{"compound": "cyclic C(CHC)CCHCHCCH(O) adsorbed on the Ru(10-15) surface", "method": "RPBE//rev-vdW-DF2", "remark": "the same calculation in rev-vdW-DF2 missed its lab check", "ΔEf (vs. CH4(g), H2O(g), H2(g)) [eV]": 11.65}